PET-MAD-S 1.6 (machine-learned potential) predicts that rock-salt HfN ([111] axis strained uniaxially by -2.4%) has a strain energy of 5.302 meV atom⁻¹ and a uniaxial stress (tension positive) of -5.903 GPa.
BEEF-vdW gives S₂Te₄Ti₃ [No. 156] (at 2 GPa) (remark: doubtful: the average over energy may be far from the value at the Fermi level itself, and can even change the other way) a near-Fermi-level density of states (DOS, window half-width ≈ 0.2 eV) of 0.484 states/eV per atom.
HSE06 hybrid DFT gives ordered Si₀.₃Ge₀.₇ [No. 160] ((0001) plane strained biaxially by +2%) a theoretical minimum direct band gap of 0.702 eV, a strain energy of 10.44 meV atom⁻¹ and an avg. in-plane stress (+ = tension) of 3.660 GPa.
PET-MAD-S 1.6 (machine-learned potential) gives InGaAlBP4 [I-4] an excess enthalpy over a mechanical mixture of I4̄2m Ga₂AlBP₄ and I4̄2m In₂AlBP₄ of 6.507 meV atom⁻¹.
DFT (PBEsol) gives ordered AlAs₀.₅Sb₀.₅ [No. 21] an average volume per atom of 26 Å3/atom.
HSEsol predicts that InAl6Sb3As4 [C2/m] (at 4 GPa) has a near-Fermi-level density of states (DOS, window half-width ≈ 0.4 eV) of 0.268 states/eV per atom.
r2SCAN+rVV10 gives B₂CoNiSc [No. 119] (using the YCoNiB₂ cell parameters) a near-Fermi-level density of states (DOS, window half-width ≈ 0.2 eV) of 0.426 states/eV per atom, a free-carrier plasma energy averaged over all directions of 4.505 eV, a Drude ħω_p (ab-plane component) of 4.053 eV, a Drude plasma energy ħω_p along the c axis of 5.295 eV, a direction-averaged ρλ of 11.96 10⁻¹⁶ Ω m² and an in-plane ρ0 × λ (⊥ c) of 14.36 10⁻¹⁶ Ω m².
PBEsol+SOC predicts that TiNb2V [F-43m] has a near-Fermi-level density of states (DOS, window half-width ≈ 0.2 eV) of 1.963 states/eV per atom.